Calculated properties

Si2C3 (C2/m)
functional: hybrid DFT (HSE06)
mean distance from Si to its 2 nearest neighbours: 1.868 Å